Q: What does DFT (r2SCAN) give for the Hf-Ni-Zn-Al compound Hf3NiZn2Al3 [#189]?
A: The density of states at the Fermi level with spin-orbit coupling is 0.32 per eV per atom and the cohesive energy with SOC is 4.57 eV atom⁻¹.

Q: What does r²SCAN+rVV10 give for α-RuI3 [#148]?
A: The density of states at the Fermi level with spin-orbit coupling is 0.79 per eV per atom.

Task: estimate the r²SCAN+rVV10 result for lithium silver tin bromide (Li3Ag2SnBr8) [#160].
Answer: density of states at the Fermi level with spin-orbit coupling 0.18 per eV per atom

Q: What does DFT (r2SCAN) give for the Mn-Ni-Ir compound MnNi2Ir6 [#2]?
A: The density of states at the Fermi level with spin-orbit coupling is 0.89 per eV per atom and the cohesive energy with SOC is 5.72 eV atom⁻¹.

Task: estimate the DFT (r2SCAN) result for the Mg-Pt-In compound MgPt2In3 [#26].
Answer: density of states at the Fermi level with spin-orbit coupling 0.25 per eV per atom

Q: What does DFT (r2SCAN) give for the Pd-Cu-Au compound Pd3Cu2Au4 [#12]?
A: The density of states at the Fermi level with spin-orbit coupling is 0.29 per eV per atom.

Task: estimate the DFT (r2SCAN) result for magnesium palladium platinum boride (Mg2Pd2Pt4B) [#139].
Answer: density of states at the Fermi level with spin-orbit coupling 0.38 per eV per atom

Task: estimate the r²SCAN+rVV10 result for TaTe2 [P-6m2].
Answer: density of states at the Fermi level with spin-orbit coupling 0.58 per eV per atom

Q: What does DFT (r2SCAN) give for the Pd-Au-In compound Pd6AuIn5 [#71]?
A: The density of states at the Fermi level with spin-orbit coupling is 0.34 per eV per atom.

Q: What does DFT (r2SCAN) give for the Sc-Hf-Zn compound ScHf2Zn3 [#123]?
A: The density of states at the Fermi level with spin-orbit coupling is 0.63 per eV per atom and the cohesive energy with SOC is 3.70 eV atom⁻¹.

Task: estimate the DFT (r2SCAN) result for scandium gallium telluride (Sc2GaTe) [#63].
Answer: density of states at the Fermi level with spin-orbit coupling 0.69 per eV per atom

Q: What does DFT (r2SCAN) give for silver gold fluoride (AgAuF2) [#166]?
A: The density of states at the Fermi level with spin-orbit coupling is 0.17 per eV per atom.